| crystal | system | method | remark | phonon thermal conductivity at 300 K with defect-induced force-constant changes but no mass difference [W/mK] |
|---|---|---|---|---|
| 4H-carborundum | point defect I_C, 4H polytype, C(h) site, q = +3, no phonon-carrier scattering, defect concentration 1×10²⁰ cm⁻³, directionally averaged | HSE06 (partly with r2SCAN force constants) + T-matrix and Boltzmann transport | the same calculation in r2SCAN missed its lab check on dopants that give free carriers; the defect's scattering is probably a little low; from a small supercell, whose images affect the defect strongly | 279 |